DFT results

r²SCAN predicts that YHf$_4$N$_6$ (yttrium hafnium nitride) (space group Cmcm) has a plasma frequency of 3.05 eV, a rms Fermi velocity of 6.78 ×10⁵ m/s, a resistivity times mean free path of 38.9 ×10⁻¹⁶ Ω m², a lowest plasma frequency of 1.68 eV, a highest plasma frequency of 4.63 eV and a resistivity times mean free path along best axis of 18.0 ×10⁻¹⁶ Ω m². r²SCAN gives V$_2$GaN (vanadium gallium nitride) (space group P6$_3$/mmc) an electrons per atom (filled shells, N 2p) of 4.1 and a band centre from the Fermi level (filled shells, N 2p) of -6.38 eV. r²SCAN predicts that intermetallic Ba$_2$Au$_3$GaAl$_4$ (space group P-4m2) has a formation energy of -0.59 eV/atom. r2SCAN+U predicts that SrCr$_3$Ti$_4$O$_{12}$ (strontium chromium titanium oxide) (space group Im-3) has a mean Bader charge (Sr) of 1.59 e, a mean Bader charge (Cr) of 1.49 e, a mean Bader charge (Ti) of 2.39 e and a mean Bader charge (O) of -1.30 e. r²SCAN gives LaIrSi (space group P63/mmc) a reflectance (450 nm) of 47 %, a reflectance (550 nm) of 45 %, a reflectance (633 nm) of 48 % and a reflectance (650 nm) of 47 %. r2SCAN+rVV10 gives La$_2$ZrSe$_5$ (lanthanum zirconium selenide) (space group Pnma) a distance to the next valence band of 0.21 eV. r2SCAN+rVV10 gives BaAsSe$_3$ (space group Pna2$_1$) an electrons per atom (filled shells, Ba 5p) of 6.0, a band centre from the Fermi level (filled shells, Ba 5p) of -12.42 eV, an electrons per atom (filled shells, As 4s) of 1.7, a band centre from the Fermi level (filled shells, As 4s) of -11.40 eV, an electrons per atom (filled shells, As 4p) of 2.9 and an electrons per atom (filled shells, Se 4p) of 4.7. r²SCAN predicts that Rh$_4$BiSb$_{12}$ (rhodium bismuth antimonide) (space group Im-3) has a nearest neighbours (Rh–Sb) of 2.64 Å and a nearest neighbours (Bi–Sb) of 3.47 Å. r²SCAN gives Sr2MgAg7 (space group P-4m2) a permittivity at 633 nm (ε1) of -14 and a permittivity at 633 nm (ε2) of 8.2. r2SCAN+U predicts that CoPtF$_6$ (cobalt platinum fluoride) (space group P-31c) has a magnetic moment of 0.38 μB/atom. r²SCAN gives intermetallic La$_6$Pt$_3$Ag (space group P2$_1$/m) a computed band gap of 0.00 eV. r²SCAN gives intermetallic Y$_3$Ni$_2$Sn$_3$ (space group Cmcm) a unscreened plasma energy of free electrons of 2.58 eV, a least unscreened plasma energy over polarisations of 2.09 eV, a lowest plasmon of 14.23 eV, a sunlight absorbed by an opaque piece of 50 %, a daylight through a 10 nm film of 30 % and a width of hyperbolic range of 0.00 eV. r²SCAN gives intermetallic Sc$_6$IrCu$_2$ (space group Immm) a plasma frequency of 1.73 eV, a rms Fermi velocity of 1.78 ×10⁵ m/s, a resistivity times mean free path of 32.5 ×10⁻¹⁶ Ω m², a lowest plasma frequency of 1.42 eV, a highest plasma frequency of 1.90 eV and a resistivity times mean free path along best axis of 28.7 ×10⁻¹⁶ Ω m². r²SCAN predicts that six-layer hexagonal BaRuO$_3$ has an electrons per atom (filled shells, Ba 5p) of 5.9, a band centre from the Fermi level (filled shells, Ba 5p) of -12.36 eV, an electrons per atom (filled shells, Ru 4d) of 5.9, a band centre from the Fermi level (filled shells, Ru 4d) of -4.01 eV, an electrons per atom (filled shells, O 2p) of 5.0 and a band centre from the Fermi level (filled shells, O 2p) of -4.26 eV. r2SCAN+U gives Ac$_3$Al$_2$VO$_9$ (actinium aluminum vanadium oxide) (space group P-3m1) an electron mass (in the ab plane) of 6.5 m_e. r2SCAN+U gives NiFe5(PO4)6 (space group P1) a mean Bader charge (Ni) of 1.63 e, a mean Bader charge (Fe) of 2.05 e, a mean Bader charge (P) of 3.90 e and a mean Bader charge (O) of -1.47 e. r²SCAN predicts that NaPuW$_2$O$_8$ (sodium plutonium tungsten oxide) (space group I-4) has an electron effective mass of 21.00 m_e. r²SCAN gives HfFe$_4$Si$_2$ (hafnium iron silicide) (space group Pnnm) an elastic constant (C44) of 98.0 GPa, an elastic constant (C55) of 137 GPa and an elastic constant (C66) of 127 GPa. r²SCAN gives AgBSe$_2$ (space group Cc) an electron effective mass of 0.75 m_e. r²SCAN gives V2Co3Ga2 (space group R-3m) a mean Bader charge (V) of 1.04 e, a mean Bader charge (Co) of -0.73 e and a mean Bader charge (Ga) of 0.06 e. r²SCAN gives K6SnF12 (space group R-3) a magnetisation of 0.064 T and a spin polarisation at Fermi level of -100 %. r2SCAN+U predicts that Mn$_3$(AsO$_4$)$_2$ (space group P2$_1$/c) has an elastic constant (C44) of 29.5 GPa, an elastic constant (C55) of 36.4 GPa, an elastic constant (C66) of 34.8 GPa, an elastic constant (C15) of 10.6 GPa, an elastic constant (C25) of -1.0 GPa and an elastic constant (C35) of 5.4 GPa. r2SCAN+rVV10 gives BaIn$_2$Te$_2$S$_2$ (space group Cccm) an electron density of states mass of 0.86 m_e, an effective density of conduction states at 300 K of 2e+19 per cm³, a distance to the next conduction band of 0.48 eV, a hole mass of 0.91 m_e, a hole density of states mass of 1.8 m_e and an effective density of valence states at 300 K of 5.9e+19 per cm³. r2SCAN+U gives NiNbO$_4$ (nickel niobium oxide) (space group P2/c) an effective density of valence states at 300 K of 1e+20 per cm³, a distance to the next valence band of its spin of 0.20 eV and a distance to the valence top of the other spin of 0.22 eV.